First-principles data

When a neutral Ge antisite on the Sn site (site 2 of 2) in SnGe₂N₄ (Pm) (28-site supercell) is calculated with PBE, the mean outward shift of the defect site's first shell of neighbours is -0.162 Å and the largest shift of a host atom is 0.257 Å.